Simulation summary

Calculations on isolated Al adatom on an unsupported SnO monolayer with HSE06 hybrid DFT (remark: the defect holds the carrier little better than the perfect sheet does; the same atoms are lower as another defect; an unsure charge correction; such values missed their lab check) yield a (−1/−2) double acceptor level above the valence band of 4.27 eV, a (−1/−2) double acceptor level below the conduction band of -0.28 eV and an absolute (-1/-2) transition level (vacuum level = 0) of -1.83 eV. With HSE06 hybrid DFT, we obtain for Mg on Al's site next to Mg on Al's site in α-Al2O3 (R-3c) (in its lowest form at each charge) (remark: the spin is unsure; not checked against measurements) a (+1/0) donor level above the valence band of 0.19 eV, a pressure derivative of the (+1/0) level position above the valence-band maximum of -9 meV/GPa and a pressure coefficient of EC − ε(+1/0) of 60 meV/GPa. With r2SCAN meta-GGA, we obtain for a sulfur-for-oxygen substitution adjacent to an oxygen-site vacancy (S(O)–V(O)) in monoclinic HfO2 (O sites: CN = 3 to Hf, d_avg = 2.08 Å, and CN = 3 to Hf, d_avg = 2.08 Å, M = 0 μB (q = +2), 1 μB (q = +1), metastable at q = +1) (remark: it has rearranged away from the named sites; this method missed its lab check) a (+2/+1) double donor level above the valence band of 3.55 eV and a (+2/+1) double donor level below the conduction band of 1.03 eV. Calculations on interstitial Ti in orthorhombic Sb2Se3 (Pnma) with G₀W₀@r2SCAN + r2SCAN+rVV10 relaxation energies (remark: a lower state may be missing; less sure for a partly filled d or f shell; not converged with the cell's size; not checked against measurements) yield an acceptor ionization energy (0/−1) of 1.12 eV. With DD-RSH-CAM + a hydrogenic model with r2SCAN's band mass, we obtain for Te on As's site in CuAu-ordered GaAlAs2 (P-4m2) (an ordered alloy) (remark: not converged with the cell's size; this method missed its lab check) a (+1/0) donor level above the valence band of 2.00 eV and a donor ionization energy (+1/0) of 0.02 eV. Calculations on Au on Si's site in zinc-blende SiGe (F-43m) (an ordered alloy, net spin 0 μB at charge -1 and 1 μB at charge -2) with HSE06 hybrid DFT (remark: the spin is unsure; the same atoms are lower as another defect) yield a (−1/−2) double acceptor level above the valence band of 0.97 eV and a (−1/−2) double acceptor level below the conduction band of 0.12 eV. With HSE06 hybrid DFT, we obtain for Al on C's site next to Si on C's site in C (Fd-3m) (in its lowest form at each charge) (remark: the pair may not be bound) an acceptor ionization energy (0/−1) of 3.12 eV, a pressure derivative of the (0/-1) level position above the valence-band maximum of 10 meV/GPa and a pressure coefficient of EC − ε(0/-1) of -5 meV/GPa. Calculations on titanium at an interstitial site (Ti(i)) in luzonite Ga0.75Al0.25As (No. 215) (chemically ordered alloy) with r2SCAN with HSE06 band edges (remark: a lower state may be missing; less sure for a partly filled d or f shell) yield a (+2/+1) double donor level above the valence band of 0.50 eV and a (+2/+1) double donor level below the conduction band of 1.18 eV. Calculations on a nitrogen-for-oxygen substitution (N(O)) in anatase (TiO2) (spin magnetic moments of 1 and 0 μB in charge states +2 and +1, respectively, metastable in charge state +2) with HISS (remark: one charge is never the lowest (negative U); this method missed its lab check) yield a (+2/+1) double donor level above the valence band of 3.05 eV and a (+2/+1) double donor level below the conduction band of 1.41 eV. Calculations on titanium at an interstitial site (Ti(i)) in paraguanajuatite (Bi2Se3) with HSE06 hybrid DFT (remark: a lower state may be missing; spin-orbit coupling matters here, and is left out; less sure for a partly filled d or f shell; this method missed its lab check) yield a (+3/+2) triple donor level above the valence band of 0.80 eV and a (+3/+2) triple donor level below the conduction band of 0.04 eV. With r2SCAN with HSE06 band edges, we obtain for silver at an interstitial site (Ag(i)) in zircon-type HfSiO4 (remark: a lower state may be missing; less sure for a partly filled d or f shell; the carriers may be the host's own; the host's gap may be too narrow) a (+2/+1) double donor level above the valence band of 1.44 eV, a (+2/+1) double donor level below the conduction band of 5.80 eV, a (+1/−1) transition level above the valence band of 5.32 eV and a (+1/−1) transition level below the conduction band of 1.93 eV. Calculations on freestanding 1T-HfS2 monolayer with one Co adatom with rev-vdW-DF2 (remark: a shallow level, mostly set by the cell's size; depends on the cell's size; such values missed their lab check) yield a (+1/0) donor level above the valence band of 0.62 eV, a donor ionization energy (+1/0) of 0.61 eV and an absolute (+1/0) transition level (vacuum level = 0) of -5.90 eV. With DD-RSH-CAM, we obtain for a rhenium-for-aluminum substitution (Re(Al)) in ordered Ga0.125Al0.875N (No. 8) (ordered-alloy cell, site 4b, N coordination number 4, mean interatomic distance to these N atoms 1.89 Å) (remark: spin-orbit coupling matters here, and is left out; less sure for a partly filled d or f shell) a (+1/0) donor level above the valence band of 3.73 eV, a donor ionization energy (+1/0) of 2.26 eV, an acceptor ionization energy (0/−1) of 4.60 eV and a (0/−1) acceptor level below the conduction band of 1.38 eV. With r2SCAN meta-GGA, we obtain for an iridium-for-aluminum substitution (Ir(Al)) in AlN (spin state with total moment 0 μB for defect charge +2 and 1 μB for defect charge +1) (remark: this method missed its lab check) a (+2/+1) double donor level above the valence band of 1.13 eV and a (+2/+1) double donor level below the conduction band of 3.77 eV. Calculations on one excess Ir atom in amorphous Si-rich silicon nitride (SiN) hydrogenated to 13 at.% H (average of the lowest-energy sites of the cells) with PBEsol on r2SCAN geometries (remark: not checked against measurements; the glass is a bond-switching model; an electronic state is unsure) yield a (+1/0) donor level above the valence band of 0.74 eV and an acceptor ionization energy (0/−1) of 0.85 eV. Calculations on a beryllium-for-yttrium substitution (Be(Y)) in trigonal YOF with DD-RSH-CAM (remark: the host's gap may be too wide; this method missed its lab check) yield a (+1/−1) transition level above the valence band of 2.91 eV and a (+1/−1) transition level below the conduction band of 5.62 eV. Calculations on an iron-for-gallium substitution adjacent to a gallium-site vacancy (Fe(Ga)–V(Ga)) in GaN (lowest-energy structure taken separately for each charge) with r2SCAN meta-GGA (remark: the spin is unsure; not checked against measurements) yield an acceptor ionization energy (0/−1) of 1.00 eV, a pressure derivative of the (0/-1) level position above the valence-band maximum of -1 meV/GPa and a pressure coefficient of EC − ε(0/-1) of 37 meV/GPa. With HSEsol, we obtain for a beryllium-for-silicon substitution adjacent to a scandium-for-silicon substitution (Be(Si)–Sc(Si)) in 4H-SiC (lowest-energy structure taken separately for each charge) (remark: its two charges lie on unlike sites or axes; not checked against measurements) a (−1/−2) double acceptor level above the valence band of 1.36 eV, a pressure derivative of the (-1/-2) level position above the valence-band maximum of 27 meV/GPa and a pressure coefficient of EC − ε(-1/-2) of -25 meV/GPa. With r2SCAN+rVV10, we obtain for an adatom of Sn on free-standing monolayer 1T-PtSe2 (remark: such values missed their lab check) an acceptor ionization energy (0/−1) of 1.62 eV, a (0/−1) acceptor level below the conduction band of -0.04 eV and an absolute (0/-1) transition level (vacuum level = 0) of -4.33 eV. With HSE06 + a hydrogenic model with r2SCAN's band mass, we obtain for a sulfur-for-antimony substitution (S(Sb)) in ordered AlSb0.5As0.5 (No. 115) (chemically ordered alloy) (remark: spin-orbit coupling matters here, and is left out; this method missed its lab check) a (+1/0) donor level above the valence band of 1.32 eV and a donor ionization energy (+1/0) of 0.02 eV. Calculations on Ga on Si's site next to interstitial H in α-quartz SiO2 (P3221) (in its lowest form at each charge) with DD-r2SCAN (remark: not checked against measurements) yield a (+1/0) donor level above the valence band of 1.93 eV, a pressure derivative of the (+1/0) level position above the valence-band maximum of 18 meV/GPa and a pressure coefficient of EC − ε(+1/0) of 111 meV/GPa. Calculations on Ge on Si's site next to In on Si's site in diamond cubic Si (Fd-3m) (net spin 1 μB at charge 0 and 0 μB at charge -1) with HISS (remark: this method missed its lab check) yield an acceptor ionization energy (0/−1) of 0.26 eV and a (0/−1) acceptor level below the conduction band of 1.15 eV. Calculations on a lead-for-tantalum substitution (Pb(Ta)) in LiNbO3-type LiTaO3 with r2SCAN with HSE06 band edges (remark: spin-orbit coupling matters here, and is left out; a charge may not be stable; the host's gap is unsure; the carriers probably lie mostly on the host's atoms; this method missed its lab check) yield a (+3/−1) transition level above the valence band of 1.12 eV and a (+3/−1) transition level below the conduction band of 4.31 eV. Calculations on platinum at an interstitial site (Pt(i)) in trigonal LiNbO3 with DD-RSH-CAM (remark: a lower state may be missing; spin-orbit coupling matters here, and is left out; less sure for a partly filled d or f shell; a charge may not be stable; the guest may have taken a host atom's site; this method missed its lab check) yield a (+4/+3) transition level above the valence band of 3.84 eV, a (+4/+3) transition level below the conduction band of 2.36 eV, a (+3/+2) triple donor level above the valence band of 3.90 eV and a (+3/+2) triple donor level below the conduction band of 2.29 eV. Calculations on Au on Ti's site in tetragonal PbTiO3 (P4mm) with G₀W₀@r2SCAN + r2SCAN relaxation energies (remark: spin-orbit coupling matters here, and is left out; less sure for a partly filled d or f shell; the host's gap is unsure; not converged with the cell's size; not checked against measurements) yield a (−1/−3) transition level above the valence band of 1.32 eV. Calculations on a tungsten-for-indium substitution adjacent to a zinc-site vacancy (W(In)–V(Zn)) in InGaZnO4 (No. 10) (cation-ordered structure, In site coordinated by 6 O, average distance 2.19 Å, total magnetic moment 1 μB for q = +2 and 0 μB for q = +1) with HISS (remark: this method missed its lab check) yield a (+2/+1) double donor level above the valence band of 0.97 eV and a (+2/+1) double donor level below the conduction band of 3.07 eV. With r2SCAN with HSE06 band edges, we obtain for zinc at an interstitial site (Zn(i)) in hexagonal La2O3 (No. 164) (remark: r2SCAN misplaces the host's 4f levels; a lower state may be missing; the host's gap may be too narrow) an acceptor ionization energy (0/−1) of 4.60 eV, a (0/−1) acceptor level below the conduction band of 0.68 eV, a (−1/−3) transition level above the valence band of 4.71 eV and a (−1/−3) transition level below the conduction band of 0.58 eV. Calculations on substitutional Pt on the Dy site in cubic Dy2O3 (24d site, 6-fold O coordination, mean distance 2.28 Å) with HSE06 hybrid DFT (remark: spin-orbit coupling matters here, and is left out; less sure for a partly filled d or f shell; a charge may not be stable; the carriers may be the host's own; the host's gap may be too narrow) yield a (+3/+2) triple donor level above the valence band of 0.07 eV and a (+3/+2) triple donor level below the conduction band of 5.39 eV. With PBEsol on r2SCAN geometries, we obtain for amorphous BN (sp²-bonded) containing one interstitial Ni atom (average of the lowest-energy sites of the cells) (remark: not checked against measurements; the glass is a bond-switching model) a (+1/0) donor level above the valence band of 0.48 eV. With r2SCAN with HSE06 band edges, we obtain for palladium at an interstitial site (Pd(i)) in zircon-type ZrSiO4 (remark: a lower state may be missing; less sure for a partly filled d or f shell; the host's gap may be too narrow) a (+2/+1) double donor level above the valence band of 2.34 eV, a (+2/+1) double donor level below the conduction band of 4.11 eV, a (+1/0) donor level above the valence band of 3.41 eV, a donor ionization energy (+1/0) of 3.04 eV, a (0/−2) transition level above the valence band of 5.35 eV and a (0/−2) transition level below the conduction band of 1.09 eV. Calculations on a titanium-for-zirconium substitution (Ti(Zr)) in monoclinic ZrO2 (spin state with total moment 1 μB for defect charge -1 and 2 μB for defect charge -2) with DD-r2SCAN yield a (−1/−2) double acceptor level above the valence band of 5.45 eV and a (−1/−2) double acceptor level below the conduction band of 0.56 eV. With HSE06 hybrid DFT, we obtain for a calcium-for-hafnium substitution (Ca(Hf)) in ordered Hf0.5Zr0.5O2 (No. 2) (chemically ordered alloy) (remark: the host's gap may be too narrow) a (0/−2) transition level above the valence band of 1.25 eV and a (0/−2) transition level below the conduction band of 4.19 eV.